DFT results

* w-BN in P63mc, (10-10) surface, 11.0 Å film: GGA-PBE CBM depth below vacuum 2.68 eV; vs experiment: BN (cubic, F-43m): electron affinity -0.3 eV
* Cr2IBr5, sheet: GGA-PBEsol mean distance to the closest neighbouring atom 2.503 angstrom, height difference Δz between the highest and lowest atoms 3.034 angstrom, cell length a 6.324 angstrom, lattice constant b 11.16 angstrom, average distance from I to its 2 nearest neighbors 2.668 angstrom, average distance from Br to its 2 nearest neighbors 2.483 angstrom
* CdInAlO<sub>4</sub> in R3m, (11-20) facet, 5.0 Å thick: GGA-PBE γ<sub>surf</sub> 0.90 J m⁻²
* Ga6N5As in P3m1, neutral Ga vacancy (site 6 of 6), 36-atom cell: r2SCAN+D3(BJ) electronic density of states near the Fermi level (within about 0.4 eV) 0.068 states/eV per atom
* TaVC in P3m1: GGA-PBE formation energy -0.53 eV/atom
* Fe2CoNi in P4/mmm: GGA-PBEsol B<sub>0</sub> 170 GPa
* Ga<sub>3</sub>AsBi<sub>2</sub> in Imm2: GGA-PBEsol cell length a 4.314 angstrom, lattice constant b 12.96 angstrom, lattice parameter c 6.114 angstrom, mass density 6.819 g/cm³, mean distance to the closest neighbouring atom 2.562 angstrom, shortest interatomic contact 2.472 angstrom
* Cd2SeS in Pmn21, (100) surface, 8.6 Å film: revTPSS CBM depth below vacuum 4.19 eV
* Sc3InN4 in C2/m: GGA-PBEsol average distance from In to its 6 nearest neighbors 2.295 angstrom
* IrPtO<sub>4</sub> in Pmmm: GGA-PBE volume per atom 11.1 Å3/atom
* Sb<sub>2</sub>Te<sub>3</sub> in R-3m, 2D sheet, 2-layer stack: PBE+D3 cleaving energy 0.38 J m⁻²
* cubic SrSnO<sub>3</sub> in Pm-3m: MACE-MPA-0+D3(BJ) (machine-learned potential) shear modulus (VRH average) 89.07 GPa, Young's modulus (Voigt–Reuss–Hill average) 222.5 GPa, c<sub>11</sub> 292.8 GPa, c<sub>12</sub> 75.18 GPa, c<sub>44</sub> 77.90 GPa, Poisson's ratio (Voigt–Reuss–Hill average) 0.249